Computed values

With CHGNet 0.3.0 (machine-learned potential), we obtain for scandium iron oxide (ScFe3O6) (space group R3, rhombohedral) a shear modulus (VRH average) of 51.04 GPa, a Hill-averaged Young's modulus of 136.4 GPa, an elastic modulus C11 of 219.8 GPa, an elastic modulus C12 of 119.1 GPa, an elastic modulus C13 of 98.69 GPa and an elastic modulus C33 of 183.8 GPa.
With DFT-PBE, we obtain for ordered Sc0.75In0.125Al0.125N (space group Pmmm, orthorhombic) (-1.5% uniaxial strain along [100]) an atomic volume of 11.3 A^3/atom.
With DFT (LDA), we obtain for a two-dimensional crystal of ordered GeS0.5Se1.5 a mean nearest-neighbour distance of 2.466 angstrom, a z_max − z_min of the atomic positions of 3.037 angstrom, an a-axis length of 3.480 angstrom, a b-axis lattice constant of 6.069 angstrom and an average distance from the Ge site to its 6 nearest neighbors of 2.498 angstrom.
With DFT-PBE, we obtain for ordered Cr2S1.5Se1.5 (space group R3, rhombohedral) (+1.6% uniaxial strain along [0001]) a net magnetic moment μ of 0.00 μ_B/atom.